LAK on r2SCAN geometries run on underdense amorphous InGaZnO₄ of density 4.75 g/cm³, O atom (bonded to 2 In, 1 Ga and 1 Zn; 3.16 Å from the defect) at an O vacancy holding one H (charge -1; as H on metal; the missing O was bonded to 2 In and 1 Zn; nearest metals Zn at 1.8 Å, In at 2.3 Å, In at 2.3 Å, Ga at 3.2 Å and Ga at 3.7 Å) (remark: such values missed their lab check; a learned potential made the glass; metals trap two of the electrons, and in HSE06 such forms are almost never as stable as charge +1) finished: ¹⁷O QCC (C_Q) = -1.77 MHz